Task: estimate the PBEsol result for Ta3Ge4Si2 (space group C222).
Answer: formation enthalpy -0.4 eV/atom